Calculated properties

We ran SevenNet-l3i5 (machine-learned potential) on KRhF6(11-20) (R-3, no. 148) (7.5 Å slab) and found that its γ_surf is 0.09 J m-2.

When Ni8Ga2Sb(001) (C2/m, no. 12) (16.4 Å slab) is calculated with HSE06 hybrid DFT (remark: doubtful: it includes the strain energy of another functional's geometry), the γ_surf is 1.95 J m-2.